{"formula": "CsAsTeO6", "sg": "P6322, hexagonal", "xc": "r2SCAN", "volume per atom [Å3/atom]": 16.7}
{"formula": "TiYGe", "sg": "I4/mmm, tetragonal", "xc": "r2SCAN", "net magnetization [μB/atom]": 0.61}
{"formula": "Mg3Rh", "sg": "P4/mmm", "xc": "r2SCAN", "formation energy per atom [eV per atom]": -0.31}
{"formula": "NiFe5O8", "sg": "R-3m", "xc": "r2SCAN", "calculated density [g/cm^3]": 5.35, "energy relative to the most stable decomposition products [meV atom⁻¹]": -6, "cohesive energy of the solid [eV per atom]": 5.24, "density of states at the Fermi level [per eV per atom]": 0.35}
{"formula": "Zn5Ca3Ge", "sg": "C2/m, monoclinic", "xc": "r2SCAN", "calculated density [g/cm^3]": 4.66, "cohesive energy of the solid [eV per atom]": 2.33, "density of states at the Fermi level [per eV per atom]": 0.483}
{"formula": "CrFe2Br6", "sg": "Pnnm, orthorhombic", "xc": "r2SCAN+U+rVV10", "formation energy per atom [eV per atom]": -0.83}
{"formula": "Ba4NBr4F", "sg": "I222, orthorhombic", "xc": "r2SCAN", "net magnetization [μB/atom]": 0.00}
{"formula": "Ruddlesden-Popper Cr2Sr3O7", "xc": "r2SCAN", "formation energy per atom [eV per atom]": -2.75}
{"formula": "Ba5Mo2Tc2O15", "sg": "P-3m1", "xc": "r2SCAN+U", "formation energy per atom [eV per atom]": -2.62}
{"formula": "Cr2ScAsO8", "sg": "Imm2, orthorhombic", "xc": "r2SCAN", "volume per atom [Å3/atom]": 10.0}
{"formula": "Sn2FeSrO6", "sg": "P63/mcm, hexagonal", "xc": "r2SCAN+U", "net magnetization [μB/atom]": 0.00}
{"formula": "CoSr2O3", "sg": "C2/m, monoclinic", "xc": "r2SCAN+U", "volume per atom [Å3/atom]": 14.8}
{"formula": "GeO2", "sg": "Cmcm, orthorhombic", "expt.": "GeO2 (quartz type, P3121): formation enthalpy -131.7 kcal/mol", "xc": "HSE06", "formation energy per atom [eV per atom]": -1.51}
{"formula": "La2Fe3Co2Ni12", "sg": "R-3m", "xc": "r2SCAN", "largest local moment [μB]": 2.91, "magnetization [T]": 0.84, "abs(P(EF)) [%]": 48, "energy of the lowest non-ferromagnetic order relative to the ferromagnetic state [meV per magnetic atom]": 68.2}
{"formula": "ZnBeLi4Ge2", "sg": "R3m, rhombohedral", "xc": "r2SCAN", "calculated density [g/cm^3]": 3.89, "energy relative to the most stable decomposition products [meV atom⁻¹]": 47, "cohesive energy of the solid [eV per atom]": 2.71}
{"formula": "ThI2F2", "sg": "I-42d, tetragonal", "xc": "HSE06", "calculated smallest direct gap [eV]": 4.11}
{"formula": "AuLi2Cl3", "sg": "R-3m, rhombohedral", "xc": "r2SCAN", "net magnetization [μB/atom]": 0.00}
{"formula": "Ni2SiAs", "sg": "P21/m, monoclinic", "xc": "r2SCAN", "mismatch between the occupied Ni d states and those of Cu [eV]": 0.40}
{"formula": "LaF3", "sg": "P-3c1, trigonal", "expt.": "density 5.9 g/cm³ (293 K), cohesive energy 6.13 eV per atom (heats of formation)", "xc": "r2SCAN", "calculated density [g/cm^3]": 5.94, "energy relative to the most stable decomposition products [meV atom⁻¹]": -873, "cohesive energy of the solid [eV per atom]": 6.15}
{"formula": "CrKTe2", "sg": "Fd-3m, cubic", "xc": "r2SCAN", "formation energy per atom [eV per atom]": -0.75}
{"formula": "ThCs2F6", "sg": "P-3m1, trigonal", "xc": "r2SCAN", "calculated density [g/cm^3]": 5.25, "cohesive energy of the solid [eV per atom]": 5.19}
{"formula": "CsCl-type CsF", "sg": "Pm-3m", "expt.": "CsF (B1, Fm-3m): formation enthalpy -530.8 kJ/mol (298 K)", "xc": "HSE06", "formation energy per atom [eV per atom]": -2.60}
{"formula": "TiAg2Cl6", "sg": "R-3, rhombohedral", "xc": "HSE06", "calculated band-gap energy [eV]": 2.68}
{"formula": "Ba2CrRuO6", "sg": "R-3m", "xc": "r2SCAN+U", "formation energy per atom [eV per atom]": -2.44}